Computed values

According to DFT (LDA), an atomically thin sheet of GeSn2S3Se3 has a mean electron effective mass of 0.32 electron masses.
According to PET-OMat-S (machine-learned potential), TaNbC (P-3m1) (biaxially strained by -1.5% in the (11-20) plane) (remark: without LO-TO splitting) has a highest zone-center phonon frequency of 646 cm⁻¹.
According to DFT-PBEsol, MnTe (P63/mmc) (+2% biaxial strain in the (0001) plane, other dimensions held) (remark: doubtful) has a density of states within about 0.2 eV of the Fermi level of 0.347 states/eV per atom.
At the MACE-MPA-0 (machine-learned potential) level, TlGaPAs (Pmm2) (biaxially strained by +1.5% in the (001) plane) shows a volume of 25.9 Å³ per atom.